DFT results

Calculations on a 2D sheet of germanium monosulfide (in-plane ε_xx = ε_yy = -1.2%) with PBE yield an ionization energy of 5.01 eV.